{"formula": "Ga2S3", "sg": "Cmc21", "xc": "r2SCAN+rVV10 shifted to the HSE06 gap", "computed onset above band gap [eV]": 0.12, "onset of direct absorption at 10 per μm [eV]": 3.66, "direct absorption at 589 nm [per μm]": 0.00, "efficiency of an ideal solar cell 0.5 μm thick by direct absorption [%]": 7.1}
{"formula": "Zn3MnO4", "sg": "Pmn21", "xc": "r2SCAN+U shifted to the HSE06 gap", "refractive index at 589 nm (along a)": 2.03, "refractive index at 589 nm (along b)": 2.05, "refractive index at 589 nm (along c)": 2.14}
{"formula": "Mn2NbV3O12 (manganese niobium vanadium oxide)", "sg": "C2/m", "xc": "r2SCAN+U", "hole mass (at 5° from the normal to the ab plane) [m_e]": 0.84, "hole mass (at 5° from a) [m_e]": 1.3, "hole mass (along b) [m_e]": 7.7}
{"formula": "ThHf2N4 (thorium hafnium nitride)", "sg": "Cmcm", "xc": "DFT-r2SCAN", "states at Fermi level with spin-orbit coupling [per eV per atom]": 0.016}
{"formula": "CmAuAl4Ge2", "sg": "R-3m", "xc": "DFT-r2SCAN", "unscreened plasma energy of free electrons [eV]": 3.70, "least unscreened plasma energy over polarisations [eV]": 1.70, "lowest plasmon [eV]": 15.34, "sunlight absorbed by an opaque piece [%]": 51, "daylight through a 10 nm film [%]": 21, "width of hyperbolic range [eV]": 0.18}
{"formula": "V12AlGe3 (vanadium aluminum germanide)", "sg": "Pmmm", "xc": "DFT-r2SCAN", "volume [Å³/atom]": 13.5}
{"formula": "Pt2RhTe6 (platinum rhodium telluride)", "sg": "P-31m", "xc": "r2SCAN+rVV10", "remark": "metallic, and in good metals electrons carry most of the heat", "bulk over shear modulus": 1.62, "longitudinal sound speed [km/s]": 3.40, "transverse sound speed [km/s]": 1.98, "mean sound speed [km/s]": 2.19, "Debye temperature [K]": 224, "minimum lattice thermal conductivity [W/(m K)]": 0.48}
{"formula": "ZnInAlTeSe3", "sg": "P1", "xc": "r2SCAN+rVV10", "electron mass (at 10° from [11−1]) [m_e]": 0.17, "electron mass (at 8° from [1−10]) [m_e]": 0.21, "electron mass (at 20° from the normal to the ab plane) [m_e]": 0.23}
{"formula": "Nb4RhPt3", "sg": "P4/mmm", "xc": "DFT-r2SCAN", "field gradient Vzz (Rh) [×10²¹ V/m²]": 2.44, "field gradient's asymmetry (Rh)": 0.00}
{"formula": "C26H20Mn2N4O12P2", "sg": "P-1", "xc": "r2SCAN+rVV10", "mean field temperature [K]": 16, "Curie Weiss temperature [K]": -16, "magnon bandwidth [meV]": 1.1, "fastest magnon speed [km/s]": 0.63}
{"formula": "CrNb2Te6 (chromium niobium telluride)", "sg": "C2/m", "xc": "r2SCAN+rVV10", "plasma frequency [eV]": 2.06, "rms Fermi velocity [×10⁵ m/s]": 3.16, "resistivity times mean free path [×10⁻¹⁶ Ω m²]": 40.7, "lowest plasma frequency [eV]": 1.30, "highest plasma frequency [eV]": 2.52, "resistivity times mean free path along best axis [×10⁻¹⁶ Ω m²]": 27.7}
{"formula": "SrPa2Cl11 (strontium protactinium chloride)", "sg": "I4/mcm", "xc": "r2SCAN+rVV10", "states at Fermi level with spin-orbit coupling [per eV per atom]": 0.80}